Calculated properties

tetragonal BaMg$_{3}$La$_{2}$ in P4/mmm
functional: r²SCAN
electronic density of states near the Fermi level (within about 0.2 eV): 0.921 states/eV per atom
polarization-averaged intraband plasma energy: 2.834 eV
ab-plane unscreened plasma frequency: 2.921 eV
unscreened plasma frequency along c: 2.650 eV
directionally averaged resistivity–mean free path product: 22.27 10⁻¹⁶ Ω m²
product of resistivity and electron mean free path in the ab plane: 20.65 10⁻¹⁶ Ω m²

Nb2Cr3Mo in R-3m, +0.5% biaxial strain in the (0001) plane
functional: HSE06
calculated band gap E$_{g}$: 0.00 eV

tetragonal LiHg$_{2}$AlSe$_{4}$ in I$\bar{4}$, +2% isotropic strain within the (110) plane
functional: LC-ωPBE+SOC
calculated smallest valence-to-conduction band gap at the same k-point: 5.989 eV

CsNaCdTe2 in I-4m2
functional: r²SCAN
electron effective mass: 0.20 m_e

orthorhombic Ca$_{2}$MgRh$_{2}$ in Immm
functional: r²SCAN
electronic density of states near the Fermi level (within about 0.2 eV): 0.441 states/eV per atom

cubic Rh$_{2}$ZnAl in Fm$\bar{3}$m, [001] axis strained uniaxially by -1%
functional: SOGGA11
mean atomic volume: 13.6 Å³/atom

orthorhombic NiAl in Pmmn
functional: r²SCAN
remark: without LO-TO splitting
ω$_{max}$(Γ): 399 1/cm

ordered SnS₀.₂₅Se₀.₂₅Te₀.₅ in R-3m, no. 166, at 1.5 GPa
functional: PBEsol
lowest Γ-point phonon frequency excluding acoustic modes (imaginary reported as negative): 44.51 1/cm

rhombohedral Al$_{2}$AsSb in R3m
functional: PBEsol
transverse acoustic velocity v$_{T}$ in polycrystalline form: 2.867 km s⁻¹
Debye temperature (elastic): 320.9 K

tetragonal NbSiP in P4/nmm, [001]–[110] shear strain: +4.5%
functional: r²SCAN
remark: without LO-TO splitting
ω$_{max}$(Γ): 457 1/cm

triclinic Li$_{2}$Ca$_{2}$Br$_{5}$Cl in P1
functional: r²SCAN
static relative permittivity: 8.9

rhombohedral NaIF$_{6}$ in R$\bar{3}$
functional: PBEsol
remark: doubtful
mean atomic volume: 17.5 Å³/atom

trigonal Zr$_{3}$S$_{2}$Se$_{2}$Te$_{2}$ in P3m1
functional: vdW-DF3-opt1
mean atomic volume: 25.4 Å³/atom

rhombohedral Sr$_{2}$TeBr$_{2}$ in R$\bar{3}$m
functional: LDA
remark: without LO-TO splitting
ω$_{max}$(Γ): 162 1/cm

BaSc2S2Se2 in Cccm
functional: LAK
remark: doubtful: it includes the strain energy of another functional's geometry
formation energy: -2.02 eV atom⁻¹

trigonal ScAg$_{2}$InO$_{4}$ in P$\bar{3}$m1
functional: r²SCAN
remark: doubtful
hole effective mass (harmonic mean over directions): 0.778 m_e

SnAgGe in F-43m
functional: LDA
mean atomic volume: 21.6 Å³/atom

SnSiS2Se2 in C2
functional: r²SCAN
hole effective mass (harmonic mean over directions): 0.792 m_e
G$_{H}$: 12.83 GPa
Young's modulus (Voigt–Reuss–Hill average): 31.68 GPa
VRH Poisson's ratio: 0.235
longitudinal sound speed in the polycrystalline material: 3.159 km s⁻¹

trigonal Nb$_{3}$Ge$_{2}$Sn in P3m1
functional: PBEsol
calculated band gap E$_{g}$: 0.00 eV

tetragonal Ti$_{2}$Pt$_{2}$NiCuAl$_{2}$ in P$\bar{4}$m2
functional: MS-PBEl
calculated band gap E$_{g}$: 0.00 eV

cubic NbVMo$_{2}$ in Fm$\bar{3}$m
functional: PBEsol+DMFT
maximum dynamically screened moment of a d shell in the paramagnetic state: 0.113 μB
largest instantaneous d-electron local moment: 1.837 μB
quasiparticle mass enhancement factor m*/m$_{b}$: 1.132

trigonal Mn$_{2}$AlPd$_{9}$ in P$\bar{3}$m1
functional: rVV10
remark: doubtful: it includes the strain energy of another functional's geometry
formation energy: -0.30 eV atom⁻¹

orthorhombic BaCaZnBi$_{2}$ in Cmc2$_{1}$
functional: HSE12
calculated smallest valence-to-conduction band gap at the same k-point: 0.621 eV

tetragonal PdPt$_{3}$Ag$_{2}$Ga$_{2}$ in I4mm
functional: r²SCAN+SOC
electronic density of states near the Fermi level (within about 0.4 eV): 0.252 states/eV per atom
mixing energy relative to Pt$_{2}$AgGa and Pd$_{2}$AgGa in the P4/mmm structure: -4.734 meV per atom